monoclinic TiAg2O3 (C2/c); hybrid DFT (HSE06); E_f: -1.6 eV atom⁻¹
HfSi2O6 (C2/c), (111) surface; DFT (r2SCAN); surface energy: 1.3 J/m²
cubic BeCd3Se4 (P-43m); hybrid DFT (HSE06); valence-band Nv*K* at the HSE06 level: 2.1; mh* in the lightest direction (HSE06): 1.18 m0; HSE06-calculated hole mass mh along the highest-mass direction: 1.18 m0; HSE06 minimum direct VB1–VB2 splitting near the VBM: 0.00 eV; assured hole Fermi surface complexity factor (HSE06): 2.1; assured HSE06 hole DOS effective mass: 1.92 m0
cubic RuHf3Ca24O32 (Pm-3m); PBE0 (remark: the magnetic order is undecided); total magnetic moment per atom: 0.0 μB/atom
rhombohedral Bi2Se3; G0W0 from r2SCAN; calculated G0W0 band gap: 0.91 eV [experiment: band gap 0.3 eV (rhombohedral, single crystal)]
orthorhombic SnHf2Sc (Cmcm); r2SCAN+rVV10 (remark: 42% if the elements aren't told apart); percentage of total facet area from the dominant form in the equilibrium morphology: 27.7 %
triclinic RhBi17Y6O36 (P1); DFT (r2SCAN) (remark: the magnetic order is undecided); largest atom-resolved magnetic moment: 0.97 μ_B; Js: 0.02 T; energetic preference for ferromagnetism over the lowest-lying alternative ordering: 0.0 meV per magnetic atom
hexagonal PbAuLa (P6_3/mmc); DFT (r2SCAN); mean atomic volume: 28 Å3/atom